Compound  Theory  Reaction enthalpy ΔHr (298 K) [kJ/mol]
gas-phase proton-transfer ligand exchange between SiI2(CH3)(N(CH3)2) and HI forming SiI3N(CH3)2 + CH4  CCSD(T)//ωB97X-D3(BJ)  -64.6